cubic Ni$_2$NbZr$_3$(100) surface in Fd$\bar{3}$m, spin-unpolarized
functional: r²SCAN
surface energy: 2.10 J/m²